Compound	Symmetry	System	Theory	Theoretical band gap Eg [eV]
Ta1 Ti2 W3	Amm2, orthorhombic	-	HSE06	0.00
NiZrF6	Fm-3m	-	HSE06	6.35
N3 O1 Ti4	Cmmm, orthorhombic	-	r2SCAN+SOC	0.00
Au2CdSiSe2Te2	C2	-	HSE06	1.35
Sb4Se4TeS	P2/m	-0.5% biaxial strain in the (001) plane	HISS	0.56
Cd3Mg2STe4	R3m	-	optB86b-vdW	0.43
Ga1 Si3 Sr2	Pmm2, orthorhombic	-	HISS+SOC	0.00
Al1 C2 In1 Zr4	P6̄m2, hexagonal	on the lattice of MgZr4InC2	PBEsol	0.00